Simulation summary

According to r2SCAN with HSE06 band edges, Ru replacing Zn in zinc-blende ZnSe (F-43m) has a ZPL of the conduction-band-to-defect transition (initial charge state +1) of 1.30 eV, a relaxation energy for electron capture in charge state +1 of 0.29 eV, an avg. phonon energy (e⁻ capture at q = +1) of 21 meV, a lower bound on the electron–phonon coupling strength (Huang–Rhys S) for electron capture at defect charge +1 of 13.9, a classical nonradiative multiphonon (NMP) barrier for electron capture in charge state +1 of 0.87 eV and an emission linewidth at 300 K for electron capture by the +1 charge state of 0.30 eV.